{"formula": "α-cristobalite SiO2(101) with 4.9 single silanols per nm²", "case": "reaction O-H* + MoCl5 → O-MoCl4* + HCl (first ligand exchange), 1.63 nm² cell", "xc": "RPBE//r2SCAN+rVV10", "remark": "r2SCAN+rVV10 missed its lab check on barriers", "activation barrier (from the adsorbed state) [eV]": 0.65, "transition-state energy (relative to the separated reactants) [eV]": 1.03, "reverse barrier (from an intermediate) [eV]": 0.65, "overall barrier (largest rise from any state to a later one, desorption included) [eV]": 1.03}